Calculated properties

We ran r²SCAN on the (041) surface of Mg8ZnN6 (space group C222) (remark: may be polar) and found that its surface energy σ is 0.90 J/m^2.
We ran r²SCAN on a (100) slab of beta-bismuth tetratitanate and found that its surface energy σ is 0.85 J/m^2.
We ran r2SCAN+rVV10 on the (0001) surface of MgGeTeO6 (space group P312) (remark: may be polar) and found that its surface energy σ is 2.46 J/m^2.
We ran r2SCAN+rVV10 on a (100) slab of arsenopyrite-type RuAsS and found that its surface energy σ is 1.20 J/m^2.
We ran r²SCAN on a (1-10) slab of Cu2InAlSe3S (space group P1, triclinic) and found that its surface energy σ is 0.46 J/m^2.
We ran r²SCAN on a (001) slab of MgTa3Os4 (space group I4/mmm, tetragonal) and found that its surface energy σ is 3.08 J/m^2.
When a (10-17) slab of O3-NaRhO2 (space group R-3m, rhombohedral) is calculated with r²SCAN, the surface energy σ is 1.30 J/m^2.
When a (10-2) slab of Na2PdBr6 (space group P21/c, monoclinic) is calculated with r2SCAN+rVV10, the surface energy σ is 0.19 J/m^2.
We ran r²SCAN on a (001) slab of cotunnite hafnium oxide and found that its surface energy σ is 1.18 J/m^2.
When the (20-1) surface of Ti9In3O2 (space group C2/m) is calculated with r²SCAN, the surface energy σ is 1.61 J/m^2.
We ran r²SCAN on a (010) slab of SrNdNi2Ge4 (space group Amm2, orthorhombic) (NSP calculation) and found that its surface energy σ is 1.17 J/m^2.
When a (110) slab of Mg4Ga8Sn4AsN15 (space group Cm, monoclinic) is calculated with r²SCAN (remark: may be polar), the surface energy σ is 1.54 J/m^2.